{"formula": "SiMe3(NHSiMe3) adsorbed on Ge(100)-(2×1), with one H on each dimer atom", "case": "coverage 0.78 per nm², intact", "xc": "r2SCAN+rVV10", "min. nonbonded d(H···Ge), H in adsorbate, Ge in surface [Å]": 3.10}
{"formula": "BuOH adsorbed on Si0.5Ge0.5(100)-(2×1), with one H on each dimer atom", "case": "molecular adsorption, coverage 0.82 nm⁻²", "xc": "r2SCAN+rVV10", "remark": "one random arrangement of the alloy", "min. nonbonded d(H···Ge), H in adsorbate, Ge in surface [Å]": 2.88}